According to r²SCAN, the (110) facet of Cu<sub>3</sub>BiS<sub>4</sub> (copper bismuth sulfide) (Pmn2<sub>1</sub>, no. 31) (film 9.9 angstroms in thickness) has a density of states within about 0.2 eV of the Fermi energy of 0.679 states/eV per atom.
According to r²SCAN, the (010) β-B<sub>2</sub>O<sub>3</sub> surface (film 6.9 angstroms in thickness) has an ionization energy of 8.27 eV.
At the HSE06 level, the (11-20) intermetallic BaCaIrGa surface (R3m, no. 160) (film 8.6 angstroms in thickness) shows a calculated energy band gap of 0.00 eV.
At the LDA level, the Hg<sub>Ag</sub> defect in chalcopyrite AgAlTe<sub>2</sub> (1 in every 8 substituted) (remark: doubtful) shows a calculated maximum gap around the Fermi energy of 0.596 eV. Measurements on undoped AgAlTe2 (chalcopyrite, I-42d) find a band gap of 2.27 eV (direct).
According to PBEsol, NaSrAs (F-43m) has a lowest zone-centre optic mode frequency (negative when imaginary) of 148.2 cm⁻¹.
According to r²SCAN, the In<sub>La</sub> (q = 0) defect in La<sub>6</sub>In<sub>2</sub>C (lanthanum indium carbide) (Fm-3m, no. 225) (36-atom cell, μ<sub>i</sub> = μ<sub>i</sub>(pure element)) has a formation energy of 0.10 eV.
According to PET-OMAD-S (machine-learned potential), MgZnSi<sub>2</sub>Sb<sub>2</sub>As<sub>2</sub> (C2, no. 5) has a volume of 25.3 Å^3/atom.
According to mBEEF, Mo substituting for Zn in Cu2ZnSnS4 (I-42m) (1 in 5) (remark: doubtful: the moment doesn't fit the electron count, so bands are partly filled on this k-mesh) has a total spin magnetic moment of the cell of 1.111 μB and a largest single-site spin moment (m<sub>max</sub>) of 0.878 μB.